Computed values

An O atom (bonded to 3 Ga; 3.67 Å from the defect) at an O vacancy holding one H (charge -1; as H on metal; the missing O was bonded to 1 In, 2 Ga and 1 Zn; nearest metals Ga at 1.8 Å, Ga at 2.1 Å, In at 2.3 Å, Zn at 2.4 Å and In at 3.7 Å) in amorphous InGaZnO$_4$ (a-InGaZnO$_4$) was studied in HSE06 on r2SCAN geometries (remark: such values missed their lab check; a learned potential made the glass; metals trap two of the electrons, and in HSE06 such forms are almost never as stable as charge +1), where its ¹⁷O QCC (C_Q) equals 5.23 MHz.
An O atom (bonded to 2 In and 1 Zn; to 2 In and 2 Zn without the defect; 3.58 Å from the defect) at interstitial H (charge -1; as a hydroxyl; nearest metals In at 2.5 Å, In at 2.6 Å, Zn at 2.6 Å, Zn at 2.7 Å and In at 2.9 Å) in amorphous indium gallium zinc oxide with an atomic ratio of In:Ga:Zn = 5:1:6 was studied in HSE06 on r2SCAN geometries (remark: such values missed their lab check; a learned potential made the glass; it may ionize in a larger cell; metals trap two of the electrons, and in HSE06 such forms are almost never as stable as charge +1; includes a lasting rearrangement of the glass; the sign means little, as η is near 1), where its ¹⁷O QCC (C_Q) equals 3.50 MHz.